Relaxed structures from a DFT study of the reaction TiI4* + Al* → TiI3* + AlI* on Al-terminated Al3Ti(110) precovered with 17.1 Al per nm²

They can include metastable forms and reference structures, such as a clean host or a free molecule. Learned potentials proposed many of the starting structures, and made any amorphous part.

A slab (Al90Ti18), relaxed in rev-vdW-DF2 with the first 48 atoms held:
108
Lattice="10.842 0 0 -2.7105 12.9145 0 0 0 27.5" pbc="T T F"
Al 1.355 2.152 6
Al 4.066 2.152 6
Al 6.776 2.152 6
Al 9.487 2.152 6
Al -1.355 6.457 6
Al 1.355 6.457 6
Al 4.066 6.457 6
Al 6.776 6.457 6
Al -1.355 10.762 6
Al 1.355 10.762 6
Al 4.066 10.762 6
Al 6.776 10.762 6
Al 0 0 7.355
Ti 2.711 0 7.355
Al 5.421 0 7.355
Ti 8.132 0 7.355
Ti 0 4.305 7.355
Al 2.71 4.305 7.355
Ti 5.421 4.305 7.355
Al 8.132 4.305 7.355
Al 0 8.61 7.355
Ti 2.711 8.61 7.355
Al 5.421 8.61 7.355
Ti 8.131 8.61 7.355
Al 1.355 2.152 8.71
Al 4.066 2.152 8.71
Al 6.776 2.152 8.71
Al 9.487 2.152 8.71
Al -1.355 6.457 8.71
Al 1.355 6.457 8.71
Al 4.066 6.457 8.71
Al 6.776 6.457 8.71
Al -1.355 10.762 8.71
Al 1.355 10.762 8.71
Al 4.066 10.762 8.71
Al 6.776 10.762 8.71
Ti 0 0 10.066
Al 2.711 0 10.066
Ti 5.421 0 10.066
Al 8.132 0 10.066
Al 0 4.305 10.066
Ti 2.71 4.305 10.066
Al 5.421 4.305 10.066
Ti 8.132 4.305 10.066
Ti 0 8.61 10.066
Al 2.711 8.61 10.066
Ti 5.421 8.61 10.066
Al 8.131 8.61 10.066
Al 1.354 2.152 11.408
Al 4.066 2.152 11.409
Al 6.775 2.152 11.408
Al 9.487 2.152 11.409
Al -1.356 6.457 11.408
Al 1.356 6.457 11.41
Al 4.065 6.457 11.408
Al 6.777 6.457 11.41
Al -1.355 10.761 11.409
Al 1.354 10.762 11.408
Al 4.066 10.761 11.409
Al 6.775 10.762 11.408
Ti 0 4.304 12.713
Ti 5.421 4.304 12.713
Ti 2.71 8.608 12.713
Ti 8.131 8.609 12.713
Ti 0 12.913 12.713
Ti 5.421 12.913 12.713
Al 2.711 4.301 12.86
Al 8.132 4.301 12.86
Al 0 8.605 12.859
Al 5.421 8.605 12.859
Al -2.71 12.911 12.86
Al 2.711 12.911 12.86
Al 1.355 2.147 14.131
Al 4.066 2.147 14.129
Al 6.776 2.147 14.13
Al 9.487 2.147 14.13
Al 1.355 6.451 14.13
Al 4.065 6.451 14.13
Al 6.776 6.451 14.13
Al 9.486 6.451 14.13
Al -1.355 10.757 14.129
Al 1.355 10.755 14.13
Al 4.066 10.757 14.13
Al 6.776 10.756 14.13
Al -0.005 4.29 15.517
Al 5.417 4.29 15.517
Al 2.713 8.594 15.517
Al 8.134 8.595 15.517
Al 0.001 12.899 15.517
Al 5.423 12.899 15.517
Al 2.706 4.283 15.74
Al 8.127 4.284 15.74
Al 0.002 8.588 15.735
Al 5.423 8.589 15.735
Al 2.712 12.891 15.737
Al 8.133 12.893 15.738
Al 1.353 2.127 16.971
Al 4.066 2.126 16.964
Al 6.774 2.127 16.969
Al 9.488 2.128 16.964
Al 1.356 6.433 16.965
Al 4.063 6.433 16.969
Al 6.777 6.435 16.965
Al 9.484 6.434 16.97
Al -1.352 10.737 16.964
Al 1.356 10.736 16.97
Al 4.069 10.736 16.966
Al 6.776 10.737 16.97
